Simulation summary

Tm2NpN4 (Pbam) by HSE06 (remark: 4f levels left out) -> calculated band-gap energy 2.17 eV
KFeIrO6 (C2) by HSE06 -> calculated band-gap energy 1.74 eV
Li3Sr2C6O6N6F (P63/m) by r2SCAN -> calculated band-gap energy 4.55 eV
CoPaTe2 (P1) by r2SCAN+rVV10 -> calculated band-gap energy 0.53 eV
K2USnO6 (Fm-3m) by HSE06 -> calculated band-gap energy 3.79 eV
In2Sn2O7 (Fd-3m) by HSE06 -> calculated band-gap energy 1.98 eV
AgPdO3 (Cmmm) by HSE06 -> calculated band-gap energy 0.00 eV
Fr2NaYbI6 (Fm-3m) by HSE06 -> calculated band-gap energy 1.42 eV